With r²SCAN+rVV10, we obtain for a substitutional Hf impurity at the Ge site in α-GeTe [R3m, #160] a QTAIM charge of the Hf atom with the defect in the +2 charge state of 1.81 e.
With a mean-field microkinetic model on r²SCAN+rVV10//rev-vdW-DF2 (worse than guessing on published processes), we obtain for thermal ALD of MoSi2 on Si-terminated tetragonal MoSi2(112) from Mo(N(CH3)2)4, then SiH4, then H2 (doses: 10 Pa for 2 s then 100 Pa for 10 s then 100 Pa for 10 s, with 5 s purges) (remark: this model missed its lab check; growth from the precursor alone may be false; the model has no sink for the precursor's carbon, so any that stays limits growth; no sign that the precursor is stable; near this end, the cycles swing, perhaps falsely, and their mean is taken) a maximum ALD window temperature in a 50–400 °C scan of 200 °C.
Calculations on an O atom (bonded to 3 Al at 1.74 to 1.99 Å; 2.5 Å from the defect's centre; 5.3 Å into the amorphous Al2O3 from the interface) at an O vacancy (charge +2; 5.2 Å into the amorphous Al2O3 from the interface) in a stack of non-crystalline Al<sub>2</sub>O<sub>3</sub> layer over a non-crystalline InGa<sub>3</sub>Zn<sub>2</sub>O<sub>8</sub> underlayer with HSE06 ΔSCF (remark: atoms' shifts narrowly missed their lab check; one small model of the interface; includes this model's interface dipole) yield an O 1s BE shift (reference: mean peak position inside the amorphous InGa<sub>3</sub>Zn<sub>2</sub>O<sub>8</sub>, defect absent) of 0.46 eV.
With transition-state theory on rev-vdW-DF2//r²SCAN+rVV10, we obtain for the reaction N-H* + Ru(tmm)(CO)3 → N-Ru(CO)3(tmm·H)* (Ru(tmm)(CO)3 = tricarbonyl(trimethylenemethane)ruthenium) at a full inhibitor layer of butyltrihydroxysilane (bound by Si(nBu)(OH)3 + NH2* → SiC4H11O3* + NH3; 3.4 per nm²) on non-crystalline Si<sub>3</sub>N<sub>4</sub> with 4.3 surface NH<sub>2</sub> and 4.3 surface NH per square nanometer (1.16 nm² cell, gas at 10 Pa) (remark: not checked against measurements; from a constrained structure, not a true saddle; its edge-sharing tetrahedra may be unusually reactive; one patch of a glass that a learned potential made; the final products' energy is unknown; the slab has a lower form; with estimated vibrations) a lg(r<sub>net</sub> / s⁻¹) per site, competing pathways excluded, T = 150 °C of -50.1, a lg(r<sub>net</sub> / s⁻¹) per site, competing pathways excluded, T = 250 °C of -40.6 and a lg(r<sub>net</sub> / s⁻¹) per site, competing pathways excluded, T = 350 °C of -34.2.
Calculations on the gas-phase reaction PF3 → PF2 + F with a collision-limit estimate on ωB97M(2)//PBE0-D3(BJ) (remark: not checked against measurements) yield an upper limit of log10 k∞ (k∞ in s⁻¹) at 200 °C of -42.5, an upper limit of log10 k∞ (k∞ in s⁻¹) at 300 °C of -32.0 and an upper limit of log10 k∞ (k∞ in s⁻¹) at 400 °C of -24.6.
Calculations on a Zn atom (bonded to 6 O at 2.04 to 2.46 Å) in non-crystalline InGaZnO<sub>4</sub> formed by cooling at 3 kelvin per picosecond (defect-free, quenched sample 8) with r2SCAN meta-GGA (remark: such values missed their lab check; a learned potential made the glass) yield an electric quadrupole interaction constant C_Q(⁶⁷Zn) of -12.9 MHz and an electric field gradient asymmetry parameter of 0.87.
Calculations on interstitial F next to interstitial H in monoclinic HfO2 [P21/c] (in its lowest form at each charge) with HSE06 hybrid DFT (remark: not checked against measurements) yield a (0/+) level relative to the valence band maximum of 0.94 eV, a pressure coefficient of the (+1/0) charge transition level with respect to the valence band edge of 16 meV/GPa and a rate of change with pressure of E<sub>C</sub> − E<sub>T</sub> for the (+1/0) level of -15 meV/GPa.
Calculations on gaseous AlHF2 (name: difluorohydridoaluminium) with CCSD(T)//ωB97X-D3(BJ) (remark: not checked against measurements) yield an EA (adiabatic) of 0.49 eV and an anion vertical electron detachment energy (VEDE) of 1.47 eV.
With CCSD(T)//ωB97X-D3(BJ), we obtain for dissociative electron attachment to gas-phase ZnF(NH<sub>2</sub>) yielding F⁻ and Zn(NH<sub>2</sub>) (remark: not checked against measurements) a thermochemical onset at 0 K of 2.17 eV.
Calculations on zb-AlN:Mg,Hf with Mg on 25% and Hf on 25% of cation sites (stress-free, one quasi-random Al24Mg12Hf12N48 cell) with r²SCAN+rVV10 yield a CN_eff(Al) of 3.9, an average bond length of Al of 1.910 Å, a CN_eff(Hf) of 4.0, an average bond length of Hf of 2.041 Å, a CN_eff(Mg) of 3.9 and an average bond length of Mg of 2.077 Å.
Calculations on a Ga atom (with a share of the trapped electrons; neighbours O at 1.87, 1.91 and 1.97 Å; nearest metal Ga at 2.43 Å; 1.85 Å from the defect) at an O vacancy holding one H (charge -1; as H on metal; the missing O was bonded to 3 Ga; nearest metals Ga at 1.6 Å, Ga at 1.8 Å, Ga at 2.1 Å, Ga at 3.4 Å and Ga at 3.4 Å) in amorphous Ga-Zn oxide (Ga:Zn = 5:1) with LAK ΔSCF on r²SCAN geometries (remark: not checked against measurements; a learned potential made the glass; metals trap two of the electrons, and in HSE06 such forms are almost never as stable as charge +1; without the cell's charged background, about 0.2 eV higher per unit of positive charge) yield a Ga 2p core-level binding energy shift relative to the Ga average in the defect-free film of -0.59 eV.
With transition-state theory on rev-vdW-DF2//r²SCAN+rVV10, we obtain for the etch step (*Si)3Si(OH) + HF(g) → (*Si)3SiF + H2O(g) (HF replacing OH) on Si(111), with one OH on each top Si atom (1.15 nm² cell) (remark: r2SCAN+rVV10 missed its lab check on barriers) a log10 of the rate per empty site in s⁻¹ for gas-phase reactant at 1 Torr crossing the barrier at 250 °C of 1.2, a log10 of the rate per empty site in s⁻¹ for gas-phase reactant at 1 Torr crossing the barrier at 600 °C of 1.4, a log10 of the rate coefficient in s⁻¹ for crossing the activation barrier from the adsorbed state, 25 °C of -0.7, a log10 of the rate coefficient in s⁻¹ for crossing the activation barrier from the adsorbed state, 250 °C of 4.9 and a log10 of the rate coefficient in s⁻¹ for crossing the activation barrier from the adsorbed state, 600 °C of 7.9.
Calculations on boron-doped wurtzite GaN (8.33% of cation sites) ((0001) film at +1% biaxial strain, one quasi-random Ga44B4N48 cell, lowest unconstrained path found for polarization reversal in 48 formula units) with r2SCAN meta-GGA (remark: not checked against measurements) yield a ferroelectric switching barrier of 106.9 meV per formula unit.
Calculations on the reaction Al-O + HF → Al-F + H-O of one molecule with one Al-O bond in vitreous Zr<sub>2</sub>Al<sub>2</sub>O<sub>7</sub> (at one 1.75 Å bond picked for a low transition state, with the attacked Al bonded to 4 O, and the leaving O to 2 Al and 1 Zr at angles of 108° and 112° to the bond) with PBE0-D3(BJ) on r²SCAN+rVV10 geometries (remark: a learned potential made the glass) yield a calculated Γ-point band gap of the cell before the molecule is introduced of 6.10 eV.
With HSE06 on r²SCAN+rVV10 geometries, we obtain for zinc-blende Al<sub>0.75</sub>Sc<sub>0.25</sub>N co-doped with 8.33% Zn on the cation sublattice and 8.33% O on the anion sublattice (stress-free, one quasi-random Al32Sc12Zn4N44O4 cell) (remark: this method missed its lab check) a calculated E<sub>g</sub> (counting any defect levels) of 3.86 eV.
With r²SCAN with half a core hole, we obtain for an O atom (neighbours Ga at 1.83 Å (which has 4 O), Ga at 1.87 Å (4 O), Ga at 1.92 Å (5 O)) in amorphous-phase Ga<sub>2</sub>O<sub>3</sub> (defect-free, quenched sample 2, 1 eV broadening, energy scale calibrated to ZnO's measured peak) (remark: not checked against measurements; a learned potential made the glass) a σ<sub>peak</sub> (O K-edge absorption, 1st of 3 peaks) of 1.00 Mb, an O K-edge absorption cross section at the 2nd of 3 peaks of 1.05 Mb and an absolute height of the 3rd of 3 oxygen K-edge absorption peaks of 0.94 Mb.